DFT results

half-Heusler YNiBi by PW91 (remark: doubtful: it includes the strain energy of another functional's geometry) -> formation enthalpy -0.7 eV per atom
CdHgZnSe<sub>3</sub> (11-20) [P3m1, no. 156], 8.4 Å thick film by PET-MAD-S 1.6 (machine-learned potential) -> surface formation energy 0.3 J m⁻²